DFT results

With revTPSS, we obtain for Li2SiWO6 (R-3) (ordered, space group R-3, 0% unlike pairs) (remark: doubtful: it includes the strain energy of another functional's geometry) a formation energy from the elements of -2.10 eV per atom.
Calculations on TiWAs (P-62m) with r²SCAN yield a formation energy from the elements of -0.46 eV per atom.
With SCAN, we obtain for Ba2MoAgO6 (C2/m) (remark: doubtful: it includes the strain energy of another functional's geometry) a formation energy from the elements of -2.32 eV per atom.
With rev-vdW-DF2, we obtain for SiBiS (C2/m) a formation energy from the elements of -0.25 eV per atom.
Calculations on Hf3Fe (P4/mmm) with GGA-PBEsol yield a formation energy from the elements of -0.12 eV per atom.
Calculations on Ni6Au2Sn4BiSb (P1) with r²SCAN yield a formation energy from the elements of -0.10 eV per atom.
Calculations on SrCaP4 (C2) with HSE06 yield a formation energy from the elements of -0.65 eV per atom.
With LDA, we obtain for Zr4SiCdC2 (P-6m2) (remark: doubtful: it includes the strain energy of another functional's geometry) a formation energy from the elements of -0.72 eV per atom.
Calculations on C6H4F4Cl2N2 (P-1) with r2SCAN+rVV10 (remark: doubtful: it includes the strain energy of another functional's geometry) yield a formation energy from the elements of -0.56 eV per atom.
Calculations on Ca2Pd3Ga (R-3m) with BEEF-vdW yield a formation energy from the elements of -0.77 eV per atom.
Calculations on Cs2Li4MoO6 (P-3m1) with GGA-PBEsol yield a formation energy from the elements of -1.86 eV per atom.
Calculations on TiMo3S2Te6 (P3m1) with r2SCAN+rVV10 yield a formation energy from the elements of -0.51 eV per atom.
With PET-MAD-S 1.6 (machine-learned potential), we obtain for HfSnPt2Se8 (P2/m) (remark: doubtful: it includes the strain energy of another functional's geometry) a formation energy from the elements of -0.66 eV per atom.
With r2SCAN+rVV10, we obtain for TiMoInC (P63mc) a formation energy from the elements of -0.52 eV per atom.
With PET-OMat-S (machine-learned potential), we obtain for Pt3Fe4 (R3) a formation energy from the elements of -0.14 eV per atom.
Calculations on Fe4Co3 (I4/mmm) with MACE-MPA-0 (machine-learned potential) yield a formation energy from the elements of -0.05 eV per atom.
Calculations on BaScLiSSe2 (Cmcm) with AM05 (remark: doubtful: it includes the strain energy of another functional's geometry) yield a formation energy from the elements of -1.89 eV per atom.
Calculations on SrAg2C2O6 (P-3) with r2SCAN+rVV10 yield a formation energy from the elements of -1.54 eV per atom.
Calculations on cubic KOsO3 with rev-vdW-DF2 yield a formation energy from the elements of -1.40 eV per atom.
Calculations on Pb2LiCuS2F2 (P-4m2) with TM (remark: doubtful: it includes the strain energy of another functional's geometry) yield a formation energy from the elements of -1.37 eV per atom.
Calculations on RbMg4Bi3 (P4/mmm) with SevenNet-l3i5 (machine-learned potential) yield a formation energy from the elements of -0.31 eV per atom.
Calculations on Y3SiC (Pm-3m) with HSE06 yield a formation energy from the elements of -0.60 eV per atom.
With r²SCAN, we obtain for WO2 (I41/amd) a formation energy from the elements of -1.88 eV per atom. Experimentally, WO2 (P21/c) has a formation enthalpy of -563 kJ/mol, or -1.95 eV/atom (298 K).
Calculations on ordered CdS0.25Te0.75 (P3m1) with PBEsol+D3(BJ) (remark: doubtful: it includes the strain energy of another functional's geometry) yield a formation energy from the elements of -0.31 eV per atom.